First-principles data

Formula  Case  Functional  Remark  ¹⁷O NMR quadrupolar coupling parameter C_Q [MHz]
low-density a-InGaZnO4 model with ρ = 4.75 g·cm⁻³  O atom (bonded to 2 In and 1 Ga; 2.73 Å from the defect) at an O vacancy holding two H (charge 0; as two H on metals; the missing O was bonded to 2 In and 1 Ga; nearest metals Ga at 1.7 Å, In at 2.0 Å, In at 2.4 Å, Ga at 3.3 Å and Zn at 3.8 Å)  LAK on r2SCAN geometries  such values missed their lab check; a learned potential made the glass  4.92